Calculated properties

CrCu<sub>3</sub> [I4/mmm] (constrained to the CrAu<sub>3</sub> lattice) was studied in HSE06, where its magnetic moment equals 0.00 μB per atom.